Calculated properties

formula & space group & functional & result \\
\hline
rhombohedral Cd5 S1 Te4 & R3m & r²SCAN+rVV10 & flatness of the equilibrium shape 1; mean surface energy of the equilibrium shape 0.36 J/m² \\
Ag4CdGe2S7 & Cc & r²SCAN+rVV10 & flatness of the equilibrium shape 1.043 \\